Simulation summary

Within r2SCAN, Sc3ZrN4 [Cmmm] is found to have a density of 5.08 g/cm³, an energy above competing phases of -1 meV/atom, a cohesive energy of 6.78 eV/atom and a states at Fermi level of 0.15 per eV per atom.
Within HSE06, BaSiH₄ [Pnma] is found to have a calculated band gap of 2.37 eV.
Within r2SCAN, Zr₂Tl₂C [P3̄m1] is found to have a volume of 20.0 Å³/atom.
Within r2SCAN, Ru₂O₅ [P4₂/mnm] is found to have a bulk modulus of 48 GPa.